Simulation summary

PET-OMat-S (machine-learned potential) gives ScNbGe2Te2 (P4mm) a ΔH<sub>f</sub> of -0.59 eV per atom.

r2SCAN meta-GGA gives L12 Fe<sub>3</sub>Pt (remark: doubtful: it includes the strain energy of another functional's geometry) a ΔH<sub>f</sub> of -0.16 eV per atom.

DFT (PBEsol) gives cubic LiAlNi<sub>4</sub>Se<sub>8</sub> (F-43m) a ΔH<sub>f</sub> of -0.42 eV per atom.

PBE+D3(BJ) predicts that tetragonal GaInN<sub>2</sub> (P-4m2) has a ΔH<sub>f</sub> of -0.20 eV per atom.

DFT (PBE) predicts that A15 Ti3Hg (Pm-3n) has a ΔH<sub>f</sub> of -0.11 eV per atom.

rev-vdW-DF2 predicts that rhombohedral In<sub>4</sub>C<sub>2</sub>Ge (R3m) has a ΔH<sub>f</sub> of 0.80 eV per atom.

rev-vdW-DF2 predicts that orthorhombic HfSiCSn (Pmm2) has a ΔH<sub>f</sub> of 0.38 eV per atom.

DFT (PBE) gives tetragonal WMoO<sub>6</sub> (P4mm) a ΔH<sub>f</sub> of -2.04 eV per atom.

SevenNet-l3i5 (machine-learned potential) predicts that orthorhombic CdHgZnS<sub>3</sub> (Imm2) has a ΔH<sub>f</sub> of -0.52 eV per atom.

MACE-MPA-0 (machine-learned potential) predicts that orthorhombic In<sub>3</sub>P<sub>2</sub>As (Imm2) has a ΔH<sub>f</sub> of -0.24 eV per atom.

DFT-LDA predicts that cubic CuMn<sub>4</sub>FeS<sub>8</sub> (F-43m) (remark: doubtful: it includes the strain energy of another functional's geometry) has a ΔH<sub>f</sub> of -0.79 eV per atom.

DFT (PBE) gives trigonal HfNb<sub>3</sub>Mo<sub>2</sub>C<sub>3</sub> (P3m1) a ΔH<sub>f</sub> of -0.45 eV per atom.

DFT (PBE) gives orthorhombic Fe<sub>2</sub>Zn<sub>2</sub>C (Cmcm) a ΔH<sub>f</sub> of 0.07 eV per atom.

MACE-MPA-0 (machine-learned potential) predicts that In4GaAs5 (R3m) has a ΔH<sub>f</sub> of -0.25 eV per atom.

r2SCAN meta-GGA gives HfTa5Ti4Si6 (Amm2) (remark: doubtful: it includes the strain energy of another functional's geometry) a ΔH<sub>f</sub> of -0.71 eV per atom.

DFT (PBE) predicts that orthorhombic Ni<sub>5</sub>Ga<sub>3</sub>Ge<sub>2</sub> (Cmcm) has a ΔH<sub>f</sub> of -0.36 eV per atom.

r2SCAN meta-GGA predicts that hexagonal barium dihydride (P6<sub>3</sub>/mmc) has a ΔH<sub>f</sub> of -0.60 eV per atom. When BaH2 (distorted PbCl2 type, Pnma) is measured, the formation enthalpy is -40.9 kcal/mol.

DFT (PBEsol) predicts that orthorhombic HfTaWN<sub>3</sub> (Imm2) has a ΔH<sub>f</sub> of -1.03 eV per atom.

DFT (PBE) predicts that rhombohedral SnSi<sub>4</sub>C<sub>5</sub> (R3m) has a ΔH<sub>f</sub> of 0.05 eV per atom.

DFT (PBE) gives Mg3Mn20P6 (Fm-3m) a ΔH<sub>f</sub> of -0.21 eV per atom.

DFT (PBEsol) predicts that cubic ScTi<sub>3</sub>N<sub>4</sub> (Pm-3m) (remark: doubtful: it includes the strain energy of another functional's geometry) has a ΔH<sub>f</sub> of -2.20 eV per atom.

PET-OMat-S (machine-learned potential) gives tetragonal WFe<sub>2</sub>Al (I4/mmm) (remark: doubtful) a ΔH<sub>f</sub> of -0.22 eV per atom.

DFT (PBEsol) predicts that rhombohedral Sc<sub>2</sub>In<sub>2</sub>BN<sub>5</sub> (R3m) has a ΔH<sub>f</sub> of -0.44 eV per atom.

r2SCAN+D3(BJ)-ATM+SOC predicts that monoclinic CuSbCl<sub>4</sub> (P2/m) (remark: doubtful: it includes the strain energy of another functional's geometry) has a ΔH<sub>f</sub> of -0.78 eV per atom.